First-principles data

compound; system; functional; remark; energy change on desorption of the etch product [eV]
fluorinated monoclinic ZrO2(-111), with 18.0 F per nm²; "reaction Zr(NH3)* + 4 F* → Zr vacancy + ZrF4(NH3)(g) at a top Zr atom (originally bonded to 6 F; already out on the surface, 6.4 Å from its lattice site), in a rebuilt form of the surface, 1.33 nm² cell"; RPBE//r²SCAN+rVV10; "not checked against measurements; includes a rearrangement of the surface; the surface has many rebuilt forms, and lower ones may exist; the surface is metastable, as it has a lower form"; -0.21